When the removal of one surface atom as SiF4(g) on α-quartz SiO2(0001) with 9.7 F per nm², after replacing 2.1 O per nm² by 2 F each (1.44 nm² cell) is calculated with r2SCAN+rVV10 (remark: not checked against measurements; an upper bound), the removal energy (at the easiest site found, with any ligands taken from the surface) is 1.87 eV.

When the removal of one surface atom as NH3(g) on β-Si3N4(10-10) bearing 4.5 NH2 and 4.5 NH per nm², following the adsorption of 3.0 HF per nm² (1.32 nm² slab cell) is calculated with rev-vdW-DF2//r2SCAN+rVV10 (remark: not checked against measurements; an upper bound), the removal energy (at the easiest site found, with any ligands taken from the surface) is 0.40 eV.

We ran r2SCAN+rVV10 on the removal of one surface atom as GaBr3(g) on GaAs(110) slab with 8.9 HBr per nm² adsorbed on its originally bare surface (1.35 nm² slab cell) (remark: not checked against measurements; a rebuilt layer, which a real surface needn't reach; an upper bound) and found that its removal energy (at the easiest site found, with any ligands taken from the surface) is 1.15 eV.

When the removal of one surface atom as TiF4(g) on reconstructed SrO-terminated tetragonal SrTiO3(001) after hydroxylation, with bridging OH on two Sr and lattice OH, carrying 6.6 adsorbed HF per nm² (1.21 nm² slab cell) is calculated with HSE06//r2SCAN+rVV10 (remark: not checked against measurements; a rebuilt layer, which a real surface needn't reach; an upper bound), the removal energy (at the easiest site found, with any ligands taken from the surface) is 5.54 eV.

We ran RPBE//r2SCAN+rVV10 on the removal of one surface atom as NF3(g) on F-covered ZrN(100) at a coverage of 14.3 F atoms/nm², starting from the clean surface (0.84 nm² slab cell) (remark: not checked against measurements; a rebuilt layer, which a real surface needn't reach; an upper bound; its electronic state is in doubt; the slab may be too thin) and found that its removal energy (at the easiest site found, with any ligands taken from the surface) is 10.42 eV.

We ran HSE06//r2SCAN+rVV10 on the removal of one surface atom as SiI3(g) on I-for-H exchanged 4H-SiC(000-1) (12.2 per nm²) starting from one H on every top C (0.98 nm² slab cell) (remark: not checked against measurements; a rebuilt layer, which a real surface needn't reach; an upper bound; on the hexagonally stacked one of this polytype's two terraces) and found that its removal energy (at the easiest site found, with any ligands taken from the surface) is 3.22 eV.

When the removal of one surface atom as Ag(g) on clean Ag(100) surface after uptake of 6.0 F atoms/nm² (1.33 nm² slab cell) is calculated with rev-vdW-DF2//r2SCAN+rVV10 (remark: not checked against measurements; an upper bound), the removal energy (at the easiest site found, with any ligands taken from the surface) is 3.08 eV.

We ran r2SCAN+rVV10 on the removal of one surface atom as CCl(g) on Cl/diamond(100), coverage 2.0 Cl nm⁻², adsorbed on the clean 2×1 reconstruction with symmetric dimers (1.01 nm² slab cell) (remark: not checked against measurements; an upper bound; its electronic state is in doubt; r2SCAN+rVV10's magnetism here may be an artefact) and found that its removal energy (at the easiest site found, with any ligands taken from the surface) is 8.32 eV.

When the removal of one surface atom as NH3(g) on GaN(0001) with every outermost Ga singly capped (NH2:NH3 = 3:1), after adsorptive uptake of 3.8 HCl nm⁻² (1.05 nm² slab cell) is calculated with r2SCAN+rVV10 (remark: not checked against measurements; a rebuilt layer, which a real surface needn't reach; an upper bound; the polar slab has an unscreened field), the removal energy (at the easiest site found, with any ligands taken from the surface) is 0.66 eV.

When the removal of one surface atom as SiCl4(g) on Cl-covered Si(111) at 11.7 Cl atoms/nm², starting from the clean (2×2) reconstruction with adatoms and rest atoms (1.53 nm² slab cell) is calculated with RPBE//r2SCAN+rVV10 (remark: not checked against measurements; a rebuilt layer, which a real surface needn't reach; an upper bound), the removal energy (at the easiest site found, with any ligands taken from the surface) is -0.79 eV.

We ran RPBE//r2SCAN+rVV10 on the removal of one surface atom as Nb(g) on clean Nb(110) surface after uptake of 13.0 S atoms/nm² (0.92 nm² slab cell) (remark: not checked against measurements; a rebuilt layer, which a real surface needn't reach; an upper bound) and found that its removal energy (at the easiest site found, with any ligands taken from the surface) is 7.20 eV.

When the removal of one surface atom as NbH(g) on H-covered NbN(100) at a coverage of 1.3 H atoms/nm², starting from the clean surface (0.78 nm² slab cell) is calculated with r2SCAN+rVV10 (remark: not checked against measurements; an upper bound), the removal energy (at the easiest site found, with any ligands taken from the surface) is 8.32 eV.

When the removal of one surface atom as MoBr5(g) on initially bare Mo(211), after adsorbing 16.5 Br per nm² (0.97 nm² cell) is calculated with RPBE//r2SCAN+rVV10 (remark: not checked against measurements; a rebuilt layer, which a real surface needn't reach; an upper bound), the removal energy (at the easiest site found, with any ligands taken from the surface) is -0.01 eV.

When the removal of one surface atom as Al(g) on clean Al(100) surface after uptake of 3.1 S atoms/nm² (1.27 nm² slab cell) is calculated with rev-vdW-DF2//r2SCAN+rVV10 (remark: not checked against measurements; a rebuilt layer, which a real surface needn't reach; an upper bound), the removal energy (at the easiest site found, with any ligands taken from the surface) is 3.57 eV.

We ran HSE06//r2SCAN+rVV10 on the removal of one surface atom as InI3(g) on I-covered InP(110) at a coverage of 2.7 I atoms/nm², starting from the clean surface (1.47 nm² slab cell) (remark: not checked against measurements; a rebuilt layer, which a real surface needn't reach; an upper bound) and found that its removal energy (at the easiest site found, with any ligands taken from the surface) is 4.13 eV.

We ran rev-vdW-DF2//r2SCAN+rVV10 on the removal of one surface atom as CuF2(g) on initially bare Cu(100), after adsorbing 15.8 F per nm² (1.01 nm² cell) (remark: not checked against measurements; a rebuilt layer, which a real surface needn't reach; an upper bound) and found that its removal energy (at the easiest site found, with any ligands taken from the surface) is 2.12 eV.

We ran rev-vdW-DF2//r2SCAN+rVV10 on the removal of one surface atom as AuCl2(g) on clean Au(100) surface after uptake of 17.8 Cl atoms/nm² (1.34 nm² slab cell) (remark: not checked against measurements; a lower structure may exist; a rebuilt layer, which a real surface needn't reach; an upper bound) and found that its removal energy (at the easiest site found, with any ligands taken from the surface) is 1.46 eV.

When the removal of one surface atom as AlF3(g) on originally bare (1-102) face of alpha-Al2O3 after uptake of 12.3 HF molecules per square nanometer (1.22 nm² slab cell) is calculated with r2SCAN+rVV10 (remark: not checked against measurements; a rebuilt layer, which a real surface needn't reach; an upper bound), the removal energy (at the easiest site found, with any ligands taken from the surface) is 2.90 eV.

We ran r2SCAN+rVV10 on the removal of one surface atom as RhI(g) on initially bare Rh(111), after adsorbing 8.0 I per nm² (0.75 nm² cell) (remark: not checked against measurements; an upper bound; r2SCAN+rVV10's magnetism here may be an artefact) and found that its removal energy (at the easiest site found, with any ligands taken from the surface) is 4.94 eV.

We ran RPBE//r2SCAN+rVV10 on the removal of one surface atom as H2O(g) on initially clean monoclinic WO3(001) with 2.8 HBr per nm² adsorbed (1.08 nm² slab cell) (remark: not checked against measurements; an upper bound) and found that its removal energy (at the easiest site found, with any ligands taken from the surface) is 0.40 eV.

When the removal of one surface atom as W(g) on clean W(110) surface after uptake of 4.7 N atoms/nm² (0.85 nm² slab cell) is calculated with RPBE//r2SCAN+rVV10 (remark: not checked against measurements; an upper bound), the removal energy (at the easiest site found, with any ligands taken from the surface) is 8.58 eV.